tetragonal PrTeBr (P4/nmm) by r2SCAN+rVV10 -> ΔHf -1.92 eV/atom
La2ThIn (P4/mmm) by r2SCAN+rVV10 -> ΔHf -0.29 eV/atom
rhombohedral TlInF6 (R-3) by r2SCAN+rVV10 -> ΔHf -2.41 eV/atom
LiGaSe2 (I-42d) by r2SCAN+rVV10 -> ΔHf -1.04 eV/atom
Sn2TeCl2 (C2/m) by r2SCAN+rVV10 -> ΔHf -0.77 eV/atom
trigonal NaCuTa2N4 (P-3m1) by r2SCAN -> ΔHf -0.91 eV/atom
NaCl-type BaS by r2SCAN+rVV10 -> ΔHf -2.45 eV/atom; vs measured: formation enthalpy -464 kJ/mol (298 K)
TlBrF4 (P21/c) by r2SCAN+rVV10 -> ΔHf -1.47 eV/atom
Cs2Po2O5 (Amm2) by HSE06 -> ΔHf -1.11 eV/atom
CaMgIn6 (Fm-3m) by r2SCAN -> ΔHf -0.23 eV/atom
cubic RbLiGeF6 (F-43m) by r2SCAN -> ΔHf -2.93 eV/atom
MgHf2N3 (P-3m1) by PBEsol -> ΔHf -1.66 eV/atom